Task: estimate the PET-OMat-S (machine-learned potential) result for the (010) surface of Ge2Sb2SeTe4 (Cm) (11.8 Å film).
Answer: surface energy per unit area 0.05 J m⁻²

Q: What does HSEsol give for a (010)-oriented surface of VO2 (Cmcm, orthorhombic) (10.4 Å film)?
A: The magnetic moment per atom is 0.33 μ_B/atom.